{"compound": "single Ru atom adsorbed on clean AlN(10-10)", "method": "transition-state theory on rev-vdW-DF2 with r2SCAN+rVV10's prefactor", "remark": "the same calculation in r2SCAN+rVV10 missed its lab check on barriers; assumes that the spin changes freely along the path; functionals disagree on its spin", "adatom hop rate per path along the second-easiest diffusion direction at 25 °C [s⁻¹]": 2.7e-13, "adatom hop rate per path along the second-easiest diffusion direction at 100 °C [s⁻¹]": 2.5e-08, "adatom hop rate per path along the second-easiest diffusion direction at 250 °C [s⁻¹]": 0.012, "adatom hop rate per path along the second-easiest diffusion direction at 400 °C [s⁻¹]": 16}
{"compound": "isolated Ti adatom on Cu(110)", "method": "transition-state theory on PBEsol with r2SCAN+rVV10's prefactor", "remark": "the same calculation in r2SCAN+rVV10 missed its lab check on barriers; the adatom is metastable, as it's lower once it enters or rearranges the surface", "adatom hop rate per path along the second-easiest diffusion direction at 25 °C [s⁻¹]": 5.2e-17, "adatom hop rate per path along the second-easiest diffusion direction at 100 °C [s⁻¹]": 3.5e-11, "adatom hop rate per path along the second-easiest diffusion direction at 250 °C [s⁻¹]": 0.00015, "adatom hop rate per path along the second-easiest diffusion direction at 400 °C [s⁻¹]": 0.72}
{"compound": "isolated C adatom on W(100)", "method": "transition-state theory on PBEsol with r2SCAN+rVV10's prefactor", "remark": "the same calculation in r2SCAN+rVV10 missed its lab check on barriers", "adatom hop rate per path along the second-easiest diffusion direction at 25 °C [s⁻¹]": 1.4e-23, "adatom hop rate per path along the second-easiest diffusion direction at 100 °C [s⁻¹]": 2.2e-16, "adatom hop rate per path along the second-easiest diffusion direction at 250 °C [s⁻¹]": 3.5e-08, "adatom hop rate per path along the second-easiest diffusion direction at 400 °C [s⁻¹]": 0.0012}
{"compound": "a single Pd adatom on bare GaN(10-10)", "method": "transition-state theory on HSE06//r2SCAN+rVV10 with r2SCAN+rVV10's prefactor", "remark": "the same calculation in r2SCAN+rVV10 missed its lab check on barriers", "adatom hop rate per path along the second-easiest diffusion direction at 25 °C [s⁻¹]": 2.9, "adatom hop rate per path along the second-easiest diffusion direction at 100 °C [s⁻¹]": 700, "adatom hop rate per path along the second-easiest diffusion direction at 250 °C [s⁻¹]": 360000, "adatom hop rate per path along the second-easiest diffusion direction at 400 °C [s⁻¹]": 1.2e+07}
{"compound": "Mo/Mo(211), single adatom", "method": "transition-state theory on r2SCAN+rVV10", "remark": "this method missed its lab check on barriers; the program warned about an electronic state; the slab's magnetism may be an artefact", "adatom hop rate per path along the second-easiest diffusion direction at 25 °C [s⁻¹]": 2.6e-27, "adatom hop rate per path along the second-easiest diffusion direction at 100 °C [s⁻¹]": 1.7e-19, "adatom hop rate per path along the second-easiest diffusion direction at 250 °C [s⁻¹]": 1.3e-10, "adatom hop rate per path along the second-easiest diffusion direction at 400 °C [s⁻¹]": 1.1e-05}
{"compound": "Al/NiSi(010) (single adatom, clean surface, Pnma setting with b shortest)", "method": "transition-state theory on RPBE with r2SCAN+rVV10's prefactor", "remark": "the same calculation in r2SCAN+rVV10 missed its lab check on barriers; probably depends on the cell's size; the thin slab distorts; the surface is metastable, as it has a lower form", "adatom hop rate per path along the second-easiest diffusion direction at 25 °C [s⁻¹]": 3.5e-09, "adatom hop rate per path along the second-easiest diffusion direction at 100 °C [s⁻¹]": 6.9e-05, "adatom hop rate per path along the second-easiest diffusion direction at 250 °C [s⁻¹]": 5.5, "adatom hop rate per path along the second-easiest diffusion direction at 400 °C [s⁻¹]": 2900}
{"compound": "a single Pt adatom on bare β-Mo2N(001)", "method": "transition-state theory on r2SCAN+rVV10 with rev-vdW-DF2's prefactor", "remark": "this method missed its lab check on barriers; the slab's magnetism may be an artefact", "adatom hop rate per path along the second-easiest diffusion direction at 25 °C [s⁻¹]": 2.9e-17, "adatom hop rate per path along the second-easiest diffusion direction at 100 °C [s⁻¹]": 2.1e-11, "adatom hop rate per path along the second-easiest diffusion direction at 250 °C [s⁻¹]": 9.7e-05, "adatom hop rate per path along the second-easiest diffusion direction at 400 °C [s⁻¹]": 0.48}